First-principles data

- Mg₂Al₂Se₅ (space group P3̄m1), Mn_Mg defect: r2SCAN+rVV10 with HSE06 band edges emission width at 300 K (electron capture at charge +1) 0.37 eV
- Na₈Ga₂O₇ (space group P2₁/c), V_O defect, Wyckoff position 4e at (0.04, 0.65, 0.61): r2SCAN with HSE06 band edges (remark: further charges may be stable) emission width at 300 K (electron capture at charge +2) 0.61 eV
- wurtzite AlN, P_Al defect: r2SCAN with HSE06 band edges emission width at 300 K (hole capture at charge -2) 0.61 eV
- HgBeTe₂ (space group I4̄2d), vanadium substitutional on Hg: r2SCAN+rVV10 with HSE06 band edges (remark: further charges may be stable) emission width at 300 K (electron capture at charge +1) 0.29 eV